Computed values

* GdSeO3Cl in Pnma, (010) surface, 10.5 Å film: BEEF-vdW total magnetic moment per atom 1.2 μB/atom
* W₂VHfO₁₀ in Cm: HSE12 largest atomic spin magnetic moment 0.995 μ_B
* HfTiInAl in I4/mmm: HISS polycrystalline shear wave velocity 3.098 km/s, θD from elastic constants 383.9 K
* tetragonal strontium iron rhenium oxide(100) surface, 5.5 Å thin film: r2SCAN+rVV10 (remark: doubtful: it includes the strain energy of another functional's geometry) γ_surf 1.3 J m⁻²
* Pt₂CaGeSi(100) surface in P4/nmm, 12.7 Å thin film: HSE06 electron work function 4.0 eV
* Sn₂InPd₂RhY₃(010) surface in Amm2, 19.9 Å thin film: r2SCAN γ_surf 1.3 J m⁻²
* Sr3Ag2Zn2P4 in P-3m1: HSE06 density of electronic states g(E) within roughly 0.4 eV on either side of the Fermi level 0.020 states/eV per atom
* Pb₅Mg₃S₇Se in Cm, point defect Cl_S (site 7 of 7), 1 out of 21: r2SCAN+rVV10 computed energy gap between occupied and unoccupied states 0.000 eV